Calculated properties

## A15 PtTi3, In_Ti, 1 in 24
PBEsol results
energy of substitution: 0.60 eV

## RhAgF4 (space group P2_1/c, monoclinic), Pd_Rh, 1 in 4
DD-r2SCANH results
total magnetization of the cell: 1 Bohr magnetons
maximum site-projected spin moment: 0.830 Bohr magnetons